Computed values

W in Im-3m, ordered alloy with Sn on 1 of 16 W sites, neutral W15Sn cell of symmetry Pm-3m, in tension along [100], other stresses relaxed; r²SCAN; distance between the W-W neighbours that the load stretches most (at 0% tensile strain) 3.237 Å; distance between the W-W neighbours that the load stretches most (at 1% tensile strain) 3.272 Å; distance between the W-W neighbours that the load stretches most (at 2.5% tensile strain) 3.326 Å; distance between the W-W neighbours that the load stretches most (at 5% tensile strain) 3.417 Å; distance between the W-W neighbours that the load stretches most (at 7.5% tensile strain) 3.510 Å; distance between the W-W neighbours that the load stretches most (at 10% tensile strain) 3.607 Å